DFT results

crystal  symmetry  functional  electron-phonon resistivity at 300 K [μΩ cm]
B2 ScRh  -  GGA-PBEsol  3.6
Ti2IrB2  #65  GGA-PBEsol  18.7